DFT results

Compound	Space group	System	Method	Remark	Result
C substituting for Si at the B20 CoSi(001)/N-terminated TiN(111) coincidence interface	-	substitutional at the most loosely packed Si site, 1.15 nm² per solute, 6:15 supercell matching, rotation 0°, in-plane strain in TiN of 1.5% and -2.4%	r²SCAN	not checked against measurements; an idealized interface, with no sites tried inside the TiN; may not be fully relaxed; the host has moments that may be an artifact; the interface was relaxed in a higher electronic state	E_seg vs. substitutional solute in bulk CoSi (E_seg < 0: segregation favored) -1.23 eV
RuSi (ruthenium silicide)	Pm-3m	freestanding 1.24-nm-thick (110)-oriented thin film, number of atomic layers N = 6	r²SCAN	-	relaxed interlayer distance between layers 1 and 2 from the top 2.040 Å; relaxed interlayer distance between layers 2 and 3 from the top 2.060 Å; relaxed interlayer distance between layers 3 and 4 from the top 2.051 Å
amorphous indium gallium zinc oxide with an atomic ratio of In:Ga:Zn = 2:3:1	-	O atom (bonded to 2 In and 1 Ga; 1.66 Å from the defect) at interstitial H (charge -1; as a hydroxyl; nearest metals Zn at 2.4 Å, In at 2.5 Å, In at 2.5 Å, In at 2.6 Å and In at 2.9 Å)	HSE06 on r²SCAN geometries	such values missed their lab check; a learned potential made the glass; metals trap two of the electrons, and in HSE06 such forms are almost never as stable as charge +1; includes a lasting rearrangement of the glass	oxygen-17 quadrupolar coupling C_Q 4.59 MHz
transition state for the gas-phase ligand-exchange reaction GeCl4 + Si2H6 → GeHCl3 + SiH3SiH2Cl	-	along the singlet reaction coordinate	ωB97X-D3(BJ)	-	imaginary frequency ν‡ (absolute value) 288 cm^-1; Ge–Si bond length (additional bond between the reactants) 3.05 Å; Ge–Si Mayer BO (additional inter-reactant bond) 0.17; Hirshfeld charge of the first reactant fragment -0.12 e
Si0.5Ge0.5(100)-(2×1), with one Cl on each dimer atom	-	reaction Cl* + AsH3 → AsH2* + HCl, 1.22 nm² cell, gas at 10 Pa	transition-state theory on rev-vdW-DF2//r²SCAN+rVV10	this method missed its lab check on sticking probabilities; one random arrangement of the alloy	Arrhenius parameter E_a for the rate constant from the adsorbed state at 250 °C 0.94 eV; log10 of the first-order rate constant for reaction of the adsorbed species, in s⁻¹, at 250 °C 1.8; lg(k_rev/s⁻¹), T = 250 °C 7.8; log10 of the fraction of impinging molecules that react at 250 °C -11.7
gas-phase reaction Nb(N(CH3)2)5 → Nb(N(CH3)2)4 + N(CH3)2	-	-	ωB97M(2)//PBE0-D3(BJ)	not checked against measurements	ΔH_rxn at 298 K 232.7 kJ mol⁻¹
dissociation of adsorbed SiH3F into adsorbed SiH3 and F on the Ni/Si-terminated NiSi(111) surface	-	-	r²SCAN+rVV10//rev-vdW-DF2	not checked against measurements	Δ_rE for separately adsorbed species -1.45 eV
amorphous InGaZnO4 (cooled at 270 K/ps)	-	O atom (neighbours In at 2.03 Å (which has 5 O), In at 2.07 Å (5 O), In at 2.10 Å (6 O); 2.58 Å from the defect) at an O vacancy holding one H (charge +1; as H on metal; the missing O was bonded to 1 In and 3 Zn; nearest metals Zn at 1.9 Å, Zn at 2.3 Å, In at 2.6 Å, Zn at 2.9 Å and Ga at 3.2 Å)	r²SCAN	not checked against measurements; a learned potential made the glass; includes a lasting rearrangement of the glass; without the cell's charged background, about 0.2 eV higher per unit of positive charge; with the core hole its sign may differ	initial-state oxygen 1s core-electron binding energy minus its mean value in the film without defects -0.53 eV; initial-state chemical shift of the O 1s XPS binding energy from the same atom's defect-free value -1.16 eV
dissociation of SiH3N(CH3)2* into SiH2N(CH3)2* and H* on Si-terminated hexagonal MoSi2(10-11)	-	-	harmonic transition-state theory on optB88-vdW//rev-vdW-DF2	the same calculation in rev-vdW-DF2 missed its lab check on barriers; the surface itself rearranges	log₁₀(k_−1/s⁻¹), reverse step, per site with θ = 1 for each reacting adsorbate, T = 300 °C -2.3
h-BN-like AlN with 4.17% B substitution on the cation sublattice, layers constrained to be planar	-	lattice-matched in plane to wurtzite (0001), biaxially strained by +2%, one SQS supercell (Al46B2N48)	r²SCAN	not checked against measurements	unit-cell dimension a 3.148 Å; cell parameter c 4.376 Å
intermetallic NiAl	Pm-3m	Va(Ni) (q = 0)	r²SCAN	not checked against measurements	formation energy relative to bulk Ni 1.06 eV
formation of the InH⁺/Br⁻ ion pair in electron collisions with free InHBr molecules	-	-	r²SCAN-D4//ωB97X-D3(BJ)	not checked against measurements	thermochemical reaction threshold ΔE(0 K) 7.02 eV
MgO	Fm-3m	As on O's site	r²SCAN	-	d_min(As–O), q = +5 1.76 Å; magnitude of the As displacement from its lattice site for defect charge +5 1.39 Å; d_min(As–O), q = +4 1.79 Å; magnitude of the As displacement from its lattice site for defect charge +4 1.48 Å; d_min(As–O), q = +3 1.86 Å; magnitude of the As displacement from its lattice site for defect charge +3 1.41 Å
TiB2 (titanium boride)	P6/mmm	Ni(i)	RPBE on r²SCAN geometries	not checked against measurements; may not be converged with the cell's size	solution energy of Ni relative to bulk Ni 6.88 eV
gas-phase dissociative ionization e⁻ + Hf(iPr)(OMe)3 → Hf(OMe)3 + iPr⁺ + 2 e⁻	-	-	ωB97M-V//ωB97X-D3(BJ)	not checked against measurements	thermochemical reaction threshold ΔE(0 K) 10.24 eV
CH3C(O)CHC(CH2)O_ad on the mixed Co–Si termination of CoSi(100) already covered by Si adatoms at an areal density of 15.4 nm⁻²	-	slab cell with a surface area of 1.17 nm²	r²SCAN+rVV10//rev-vdW-DF2	the same calculation in rev-vdW-DF2 missed its lab check on clean surfaces; the surface itself rearranges; an adsorbed state may be short-lived; the slab's lower magnetic state isn't used	formation energy w.r.t. CH4(g) + H2O(g) + H2(g) 4.54 eV; adsorption energy relative to that on the clean surface (positive = destabilized) 0.08 eV